Computed values

Within PBEsol on rescaled r²SCAN geometries, an extra F atom in amorphous W36Si14N50 (mean over cells, most stable site half filled in equilibrium with ideal F2 gas) (remark: not checked against measurements; the glass itself settled at a site, which makes this unsure; a most stable site has a host atom moved to another place, and a lower one may have been missed; a cell of the glass isn't fully settled; a learned potential made the glass) is found to have a log10 of the gas pressure in bar at 25 °C of -121.6, a log10 of the gas pressure in bar at 100 °C of -95.4 and a log10 of the gas pressure in bar at 400 °C of -49.1.
an extra N atom in amorphous Ta75Si25 (mean over cells, most stable site half filled in equilibrium with ideal N2 gas) was studied in r2SCAN (remark: not checked against measurements; the glass itself settled at a site, which makes this unsure; a most stable site has a host atom moved to another place, and a lower one may have been missed; a learned potential made the glass), where its log10 of the gas pressure in bar at 25 °C equals -93.9, its log10 of the gas pressure in bar at 100 °C equals -73.2 and its log10 of the gas pressure in bar at 400 °C equals -36.5.
an additional N atom in a-Ti35Al15N50 (energetically preferred site at half saturation, equilibrated with an ideal N2 gas reservoir, averaged over cells) was studied in PBEsol on rescaled r²SCAN geometries (remark: not checked against measurements; a learned potential made the glass), where its log10 of the gas pressure in bar at 25 °C equals -60.1, its log10 of the gas pressure in bar at 100 °C equals -46.2 and its log10 of the gas pressure in bar at 400 °C equals -21.7.
Within RPBE on rescaled r²SCAN geometries, an additional N atom in a-Ru80P20 (energetically preferred site at half saturation, equilibrated with an ideal N2 gas reservoir, averaged over cells) (remark: not checked against measurements; a learned potential made the glass) is found to have a log10 of the gas pressure in bar at 25 °C of 37.0, a log10 of the gas pressure in bar at 100 °C of 31.5 and a log10 of the gas pressure in bar at 400 °C of 21.5.
Within PBEsol on rescaled r²SCAN geometries, an additional F atom in a-Ru50Ta50 (energetically preferred site at half saturation, equilibrated with an ideal F2 gas reservoir, averaged over cells) (remark: not checked against measurements; a learned potential made the glass) is found to have a log10 of the gas pressure in bar at 25 °C of -54.7, a log10 of the gas pressure in bar at 100 °C of -42.0 and a log10 of the gas pressure in bar at 400 °C of -19.5.
Within PBEsol on rescaled r²SCAN geometries, an additional S atom in a-Ti35Al15N50 (averaged over models, preferred site half filled, in equilibrium with ³S2 as an ideal gas) (remark: not checked against measurements; a site's energy may be too low, if the glass itself settled; a most stable site has a host atom moved to another place, and a lower one may have been missed; the glass itself settled at a site, which makes this unsure; a learned potential made the glass) is found to have a log10 of the gas pressure in bar at 25 °C of -87.6, a log10 of the gas pressure in bar at 100 °C of -68.0 and a log10 of the gas pressure in bar at 400 °C of -33.4.
an additional Br atom in a-Ta36Si14N50 (energetically preferred site at half saturation, equilibrated with an ideal Br2 gas reservoir, averaged over cells) was studied in PBEsol on rescaled r²SCAN geometries (remark: not checked against measurements; a most stable site has a host atom moved to another place, and a lower one may have been missed; the glass itself settled at a site, which makes this unsure; a learned potential made the glass), where its log10 of the gas pressure in bar at 25 °C equals -1.3, its log10 of the gas pressure in bar at 100 °C equals 0.9 and its log10 of the gas pressure in bar at 400 °C equals 4.6.
Within r2SCAN, an additional F atom in a-W64B20N16 (energetically preferred site at half saturation, equilibrated with an ideal F2 gas reservoir, averaged over cells) (remark: not checked against measurements; a most stable site has a host atom moved to another place, and a lower one may have been missed; a site's energy may be too low, if the glass itself settled; a cell of the glass isn't fully settled; a learned potential made the glass) is found to have a log10 of the gas pressure in bar at 25 °C of -78.6, a log10 of the gas pressure in bar at 100 °C of -61.1 and a log10 of the gas pressure in bar at 400 °C of -30.3.
Within PBEsol on rescaled r²SCAN geometries, an additional F atom in a-Cu50Ta50 (energetically preferred site at half saturation, equilibrated with an ideal F2 gas reservoir, averaged over cells) (remark: not checked against measurements; a learned potential made the glass) is found to have a log10 of the gas pressure in bar at 25 °C of -67.0, a log10 of the gas pressure in bar at 100 °C of -51.8 and a log10 of the gas pressure in bar at 400 °C of -25.0.
Within RPBE on rescaled r²SCAN geometries, an extra Cl atom in amorphous TiSi (mean over cells, most stable site half filled in equilibrium with ideal Cl2 gas) (remark: not checked against measurements; a site's energy may be too low, if the glass itself settled; a most stable site has a host atom moved to another place, and a lower one may have been missed; a learned potential made the glass) is found to have a log10 of the gas pressure in bar at 25 °C of 11.4, a log10 of the gas pressure in bar at 100 °C of 11.0 and a log10 of the gas pressure in bar at 400 °C of 10.1.